## LaYScAlO6 [R3]
PBE results
ρ: 5.458 g/cm³
average nearest-neighbor distance: 2.027 Å
cell length a: 5.563 Å
lattice constant c: 13.48 Å
avg. distance from La to its 3 NNs: 2.370 Å
avg. distance from Y to its 3 NNs: 2.277 Å

## TaMoS2Se2 [P3m1], I atom occupying a S lattice site (I(S)) (next to 3 Ta), 1 in 8
LDA results
remark: doubtful: it includes the strain energy of another functional's geometry
ΔE_sub: 0.4 eV

## ordered In0.5Ga0.5Se [P-3m1]
revPBE+D3(BJ) results
remark: doubtful: it includes the strain energy of another functional's geometry
heat of formation: -0.5 eV per atom

## NiCdSn2 [P-3m1], (10-10)-oriented surface, 14.6 Å film
PBE results
DOS within ~0.2 eV of E_F: 0.464 states/eV per atom

## ordered ZnTe0.5S0.5 [P-4m2]
MACE-MPA-0 (machine-learned potential) results
cell volume per atom: 25 Å3/atom

## B1 hafnium(III) nitride, (001)-oriented surface, 18.2 Å film
RPBE results
E_vac − E_F: 1.8 eV
experimental value: HfN (Fm-3m): work function = 3.7 eV

## CdAg5In2 [I4/mmm]
SevenNet-0 (machine-learned potential) results
elastic Debye temperature θ_D: 133.1 K

## 3C-germanium carbide
HSE06@PBE results
calculated band-gap energy: 2.4 eV

## In2Ga2AsN3 [Fmm2]
PBE results
InGaN2–InGaAs2 mixing energy (P-4m2 endmembers as reference): 157.5 meV atom⁻¹

## CoCuAl2 [Pmn21], (100)-oriented surface, 8.3 Å film
PBE results
DOS within ~0.2 eV of E_F: 0.381 states/eV per atom

## TiSi3C4 [R3m], neutral Cu interstitial defect (Cu(i)), 32-atom cell
PBEsol results
calculated largest energy gap near the Fermi level: 0.703 eV
calculated occupied-unoccupied gap: 0.000 eV

## Cu2GaAlO4 [Pnnm], (001) surface, 7.3 Å film
PBE results
EA: 3.8 eV

## ordered Cd0.5Hg0.5S [P3m1], (11-20)-oriented surface, 4.2 Å film
PET-OMat-S+D3(BJ) (machine-learned potential) results
surface energy per unit area: 0.4 J m-2

## Y2Sc2AlN5 [R-3m], neutral Sc monovacancy (V(Sc)), 30-atom cell
PBEsol results
average outward displacement of the defect's nearest neighbors: 0.164 Å
largest atomic shift in the host crystal: 0.168 Å

## ordered GeSe0.5Te0.5 [Pmc21]
r2SCAN+rVV10 results
m_h* (harmonic average over directions): 0.471 m_e

## CoRh3Ag2Cu2 [P1]
MACE-MPA-0 (machine-learned potential) results
v_t (polycrystal): 2.236 km/s
elastic Debye temperature θ_D: 308.0 K

## In2GaPAs2 [P3m1], (11-20)-oriented surface, 8.4 Å film
PBE results
surface energy per unit area: 0.5 J m-2

## ordered Sc0.5In0.5N, (100)-cut slab, about 10 Å thick ({110} on the underlying cubic axes), with Ga for the outermost Sc
PBEsol results
average nearest-neighbor distance: 2.080 Å
separation of the outermost nuclei along the surface normal: 8.317 Å
nearest-neighbour separation between a substitutional atom and the host film: 1.864 Å

## ordered Hg0.5Zn0.5Se [P63mc], (10-10)-oriented surface, 3.6 Å film
r2SCAN+D3(BJ) results
calculated E_g (direct): 1.304 eV

## ordered Zr0.5Ti0.5CoSb [P-4m2]
AM05 results
remark: doubtful: it includes the strain energy of another functional's geometry
TiCoSb–ZrCoSb mixing energy (F-43m endmembers as reference): 18.10 meV atom⁻¹

## MgHg2Te3 [I-4m2]
r2SCAN results
remark: doubtful
calculated band-gap energy: 0.5 eV

## PdSe2 [Pa-3], (001) surface, 9.4 Å film
PBEsol results
surface energy per unit area: 0.4 J m-2

## silver(I) sulfide (Ag2S) [Cmcm], neutral S-on-Ag antisite (S(Ag)) (3-fold site), under -1% of biaxial strain in the (001) plane, 24-atom cell
PBEsol results
average outward displacement of the defect's nearest neighbors: -0.034 Å
largest atomic shift in the host crystal: 0.285 Å

## ordered In0.25Ga0.75As0.5Sb0.5 [P3m1], (11-20)-oriented surface, 4.3 Å film
PBEsol results
EA: 3.7 eV

## beta-trisilicon tetranitride, (0001)-oriented surface, 4.4 Å film
SevenNet-l3i5+D3(BJ) (machine-learned potential) results
surface energy per unit area: 3.1 J m-2
experimental value: Si3N4 (phase not stated): mean surface energy = 1.8 J/m² (clean powder surface)

## ordered CdTe0.5S0.5 [P-4m2], neutral S interstitial (S(i)), 32-atom cell, from the pure elements
LDA results
remark: doubtful: it includes the strain energy of another functional's geometry
E_form: 0.4 eV

## CoCu2 [I4/mmm], (001)-oriented surface, 5.5 Å film
LDA results
DOS within ~0.2 eV of E_F: 0.951 states/eV per atom
spin polarization near E_F: -56.80 %
maximum site-projected spin moment: 1.432 Bohr magnetons

## AuBi2, (111)-cut slab, about 8 Å thick
r2SCAN+rVV10 results
DOS within ~0.2 eV of E_F: 0.422 states/eV per atom

## Ba2PCl [R-3m], (11-20)-oriented surface, 9.1 Å film
HSE06@PBE results
calculated band-gap energy: 1.8 eV

## KHg2, (110)-cut slab, about 9 Å thick, with Ag for the outermost Hg
WC results
E_vac − E_F: 2.9 eV

## B1 zirconium(III) nitride, neutral N monovacancy (V(N)), 32-atom cell, Zr-rich
PBE results
remark: doubtful: it includes the strain energy of another functional's geometry
E_form: -0.3 eV

## YAl2N3 [P21/m], (100)-oriented surface, 16.7 Å film
r2SCAN results
EA: 2.8 eV